Computed values

Cl6Ni2Pd (P-3m1) by HSE06 => calculated Eg 2.25 eV
BiBrTe (P3m1) by HSE06 with spin-orbit coupling => calculated Eg 0.62 eV; vs measured: band gap 0.62 eV
CsGeH3 (P2_1/m) by HSE06 => calculated Eg 3.10 eV
F4Li2Mn (I4/mmm) by r²SCAN+U => calculated Eg 4.49 eV
BaO4Sb2 (C2/c) by r2SCAN => calculated Eg 2.33 eV
Bi2Se2S (R-3m) by HSE06 => calculated Eg 0.81 eV
K2NaSb (P4/nmm) by HSE06 => calculated Eg 1.40 eV
AgK2Se4V (Fddd) by r²SCAN+rVV10 => calculated Eg 1.22 eV
BiLaO6Ra2 (C2/m) by r²SCANh => calculated Eg 3.56 eV
Mg2O4Re (Imm2) by r2SCAN => calculated Eg 1.63 eV
CaTiN2 (Pmmn) by evGW0 => calculated Eg 2.22 eV
Cl10Sc5Y2 (C2/m) by r2SCAN => calculated Eg 0.00 eV